DFT results

compound	space group	system	measured	functional	calculated E_gap [eV]
LuPdAu3	Cm	-	-	HISS	0.00
W₃SeS	Cmcm, no. 63	-	-	GFN1-xTB (tight binding)	0.00
lanthanum platinum selenide La₂PtSe	R3̄m, no. 166	-	-	HSE03	0.00
Ag₂SbAsSe₂	Pmn2₁, no. 31	-	-	DFT-HSE06	0.48
indium gallium aluminum oxide InGa₂AlO₆	C2/c, no. 15	(100) surface plane, 9.3 Å thick layer	-	sX-LDA	3.97
francium yttrium lutetium sulfide Fr₃YLu₂S₆	C2/m, no. 12	-	-	DFT-HSE06	3.00
hafnium zirconium titanium nitride HfZr₂TiN₄	P3m1, no. 156	(112̄0) surface plane, 4.6 Å thick layer	-	r2SCAN+SOC	0.00
Mg₃HgTe₂Se₂	Cmm2, no. 35	-	-	WC	1.18
InSiTe3	P-31m	-	-	vdW-DF3-opt1	0.21
Pd-Cu-In compound Pd₅CuIn₄	P4/mmm, no. 123	(110) surface plane, 9.1 Å thick layer	-	DFT-HSE06	0.00
Sr-Au-Zn-Sn compound SrAu₂ZnSn	I4̄m2, no. 119	-	-	HISS	0.00
actinium thallium selenide AcTlSe₂	R3̄m, no. 166	(112̄0) surface plane, 4.5 Å thick layer	-	DFT-PBEsol	2.16
TiSi	Cmmm	(100) surface, 16.2 Å film	bulk TiSi (Pnma): band gap = 0 eV (metallic, no gap)	HSEsol	0.00
tantalum niobium molybdenum phosphide TaNbMoP₃	Cm, no. 8	(010) surface plane, 8.2 Å thick layer	-	HSE03+SOC	0.00
Nb-Mo compound NbMo₂	I4/mmm, no. 139	(110) surface plane, 13.4 Å thick layer	-	DFT (LDA)	0.00
Sb2Ga2STe4Se	Cm	-	-	r2SCAN+D3(BJ)	0.00
Ti-Rh compound Ti₃Rh	Cmcm, no. 63	(001) surface plane, 8.8 Å thick layer	-	DFT-HSE06	0.00
GaBN2	P3m1	(11-20) surface, 7.2 Å film	-	GW (G₀W₀@r2SCAN)	4.04
Cd₂SnSiP₄	Ama2, no. 40	-	-	DFT-HSE06	0.24
magnesium mercury arsenide MgHgAs	P1̄, no. 2	-	-	HISS+SOC	0.00
MgAg2Cu	-	(100) film, about 10 Å thick ({110} on the underlying tetragonal axes)	-	HSE12s+SOC	0.00
SrCa2Te3	Immm	(010) surface, 16.1 Å film	-	DFT-HSE06	2.52
La-Ni-Sn compound La₆NiSn₂	Fm3̄m, no. 225	-	-	PBEsol+DMFT	0.00
MnAl (manganese aluminum)	Pmma, no. 51	(100) surface plane, 14.9 Å thick layer	-	DFT-r2SCAN	0.00
indium gallium aluminum phosphide InGaAl₃P₅	Imm2, no. 44	(100) surface plane, 3.9 Å thick layer	-	DFT-HSE06	2.60
Mo-Ru-Ni compound MoRu₂Ni	Imm2, no. 44	-	-	DFT-PBEsol	0.00
TaWMo	-	(100) film, about 13 Å thick	-	HSEsol+SOC	0.00
Zr-Mo-Ga compound ZrMo₂Ga₄	I4/mmm, no. 139	-	-	LAK	0.00
Ti-Mo compound Ti₅Mo	P1̄, no. 2	(110) surface plane, 7.9 Å thick layer	-	r2SCAN+SOC	0.00
hafnium cobalt tin antimonide Hf₈Co₄SnSb₃	Cm, no. 8	-	-	DFT-r2SCAN	0.00
Pd8AgZn2	Immm	-	-	HSEsol	0.00
strontium lead zirconium fluoride Sr₂PbZr₃F₁₈	Immm, no. 71	-	-	DFT-PBEsol	5.79